DFT results

1. bare buckled-dimer Si(100), p(2×2) cell, following bromine adsorption to 6.8 × 10¹⁴ cm⁻², removal of one surface atom as SiBr2(g), 1.18 nm² surface cell: RPBE//r²SCAN+rVV10 (remark: not checked against measurements; an upper bound) energy cost of removal at the easiest site found, with any ligands abstracted from the surface 3.73 eV